Computed values

With AM05, we obtain for NbVB2 (Pm, no. 6) (remark: doubtful: it includes the strain energy of another functional's geometry) a ΔH_mix relative to NbB (Cmcm) and VB (Cmcm) of 48.83 meV atom⁻¹.
With r²SCAN-L, we obtain for Nb3VB4 (Cm) (remark: doubtful: it includes the strain energy of another functional's geometry) a ΔH_mix relative to NbB (Cmcm) and VB (Cmcm) of 43.93 meV atom⁻¹.